Computed values

NiRh3Ga4 (space group Fmmm) by DFT (r2SCAN) → ε′(633 nm) 1.5, Im(ε) at 633 nm 13